Calculations on the reaction H2O* → OH* + H* on Si-terminated C49-TiSi2(021) (axes a < c < b) with harmonic transition-state theory on optB88-vdW//rev-vdW-DF2 (remark: the same calculation in rev-vdW-DF2 missed its lab check on barriers; the surface itself rearranges) yield a lg(k_fwd/s⁻¹) at 200 °C of 11.8, a lg(k_fwd/s⁻¹) at 300 °C of 11.8, a lg(k_fwd/s⁻¹) at 400 °C of 11.8, a log10 of the reverse rate coefficient in s⁻¹ per surface site at 300 °C, for unit coverages of the reacting species of 0.1 and a log10 of the reactive sticking coefficient at 300 °C of -0.5.

Calculations on the reaction Ru(Cp)* → Ru(cyclo[CCHCHCHCH])* + H* on Ru(0001) precovered with 3.9 O per nm² (slab area 1.02 × 10⁻¹⁴ cm² per cell) with harmonic transition-state theory on optB88-vdW//rev-vdW-DF2 (remark: the same calculation in rev-vdW-DF2 missed its lab check on clean surfaces' barriers) yield a lg(k_fwd/s⁻¹) at 200 °C of 1.9, a lg(k_fwd/s⁻¹) at 300 °C of 3.6, a lg(k_fwd/s⁻¹) at 400 °C of 4.9 and a log10 of the reverse rate coefficient in s⁻¹ per surface site at 300 °C, for unit coverages of the reacting species of 10.0.